WC run on SiCO₄ (P2, no. 3), -2.4% biaxial strain parallel to (010) finished: calculated bandgap energy = 6.66 eV
DFT (PBE) run on intermetallic Y₃Co₆Ga₂ (Im3̄m, no. 229) finished: unit cell dimension a = 8.884 Å
SevenNet-0 (machine-learned potential) run on Zr₂TiGeO₈ (Cm, no. 8), -2.4% biaxial strain parallel to (010) finished: energy relative to the unstrained structure = 14.53 meV per atom, ⟨σ_∥⟩ (tension positive) = -7.391 GPa
DFT (PBE) run on Co₆ZnGeC₂ (P4/mmm, no. 123), +0.8% biaxial strain parallel to (001) (remark: doubtful) finished: density of states N(E) averaged over approximately E_F ± 0.2 eV = 0.580 states/eV per atom
DFT (PBEsol) run on Mn4N (Pm-3m) (remark: doubtful) finished: density of states N(E) averaged over approximately E_F ± 0.2 eV = 0.964 states/eV per atom, spin polarization ratio near the Fermi energy = 59.02 %, modulus of rigidity (Hill average) = 168.9 GPa, VRH-averaged elastic modulus E = 414.8 GPa, elastic stiffness constant C11 = 555.6 GPa, elastic stiffness constant C12 = 103.4 GPa
WC run on NaAsSeTe (R3m, no. 160) finished: calculated minimum direct band gap = 1.219 eV
optB88-vdW run on LuLiH₂F₂ (R3m, no. 160) (remark: doubtful) finished: CBM effective mass = 4.57 m_e
PBE+D3(BJ) run on In₃PSb₂ (I4̄m2, no. 119), +0.5% biaxial strain parallel to (001) finished: average volume per atom = 32.2 A^3/atom
DFT (PBEsol) run on PtNi₃SiGe₃ (Pm, no. 6) finished: E_f = -0.45 eV/atom
PET-OMAD-S (machine-learned potential) run on cadmium mercury telluride (CdHgTe₂) (P6̄m2, no. 187), 0.5 GPa (remark: doubtful: it relaxed to a cell whose proportions differ from the given one's by over 8%) finished: average volume per atom = 32.4 A^3/atom
DFT (PBEsol) run on intermetallic Ca₆MgTl (R3̄m, no. 166) finished: average volume per atom = 33.1 A^3/atom
HSE06@PBE run on W₂Mo₂S₅Se₃ (Pm, no. 6) finished: calculated bandgap energy = 1.24 eV